Computed values

α-cristobalite SiO2(101) with 4.9 single silanols per nm², etch step (*O)3SiF + MeOH(g) → (*O)2SiF(OCH3) + *OH (MeOH breaking the Si-O back bond), 1.63 nm² cell by HSE06-D3(BJ)//r2SCAN+rVV10 with a CCSD(T) cluster correction (remark: r2SCAN+rVV10 missed its lab check on barriers; a higher saddle may lie on the way) → activation energy Ea with respect to the adsorbed reactant state 1.75 eV, relative TS energy (separated reactants = 0) 1.04 eV, Ea,rev 0.52 eV
H-covered Si(110), reaction SiCl2(g) + H* → SiHCl2* (insertion in a surface bond) at a surface Si atom, 1.25 nm² cell by RPBE//r2SCAN+rVV10 (remark: not checked against measurements) → energy barrier measured from the adsorbed state 0.73 eV, saddle-point energy relative to the separated reactants 0.81 eV, Ea,rev 1.81 eV, overall reaction barrier, maximum energy rise from any state to a subsequent state 0.81 eV